bare molybdenum(110) versus amorphous SiO2, OH coverage 4.1 nm⁻², initial uptake of triethylaluminium with no inhibitor, at 10 Pa precursor by transition-state theory on rev-vdW-DF2//r2SCAN+rVV10 (no better than guessing on published processes) (remark: this method missed its lab check on sticking probabilities; first steps on ideal surfaces, not a film's selectivity; one patch of a glass that a learned potential made; the slab has a lower form; this approach missed its lab check on selectivity; uptake on Mo(110) may be too high) => log10 of the uptake rate on Mo(110) over that on SiO2 (150 °C) 0.0, log10 of the uptake rate on Mo(110) over that on SiO2 (250 °C) 0.0, log10 of the uptake rate on Mo(110) over that on SiO2 (350 °C) 0.1